Computed values

Cd2 Mg1 Se3 (Cc)
functional: HSE06
volume per atom: 28.1 Å³/atom

Nb2 S5 (Fdd2)
functional: GGA-PBEsol
remark: without LO-TO splitting
maximum zone-center phonon frequency (no LO-TO splitting): 481 cm^-1